With r²SCAN, we obtain for a Zn atom (neighbours O at 1.92, 1.97 and 1.98 Å; nearest metal Zn at 2.82 Å; 2.09 Å from the defect) at an O vacancy (charge +1; the missing O was bonded to 1 In, 1 Ga and 2 Zn; nearest metals Ga at 1.6 Å, Zn at 2.1 Å, In at 2.3 Å, Zn at 2.7 Å and Ga at 3.4 Å) in amorphous InGaZnO4 generated with a cooling rate of 270 K/ps (remark: a learned potential made the glass; the structure isn't a minimum in HSE06; this form is never the stable one in HSE06) a N_s↑ − N_s↓ in the atom's PAW sphere of 0.023 electrons, a n_p↑ − n_p↓ within the atomic PAW sphere of 0.034 electrons and a d-orbital spin population in the atom's PAW sphere of 0.010 electrons. Calculations on an H atom (neighbours Zn at 1.79 Å (which has 4 O), Ga at 1.95 Å (5 O); nearest O at 2.37 and 2.49 Å) at interstitial H (charge 0; as H on metal; nearest metals Zn at 1.8 Å, Ga at 1.9 Å, Ga at 2.8 Å, Ga at 2.8 Å and Zn at 3.1 Å) in amorphous In-Ga-Zn oxide (In:Ga:Zn = 1:3:2) with LAK on r²SCAN geometries (remark: a learned potential made the glass; this form is never the stable one in HSE06) yield a N_s↑ − N_s↓ in the atom's PAW sphere of 0.189 electrons.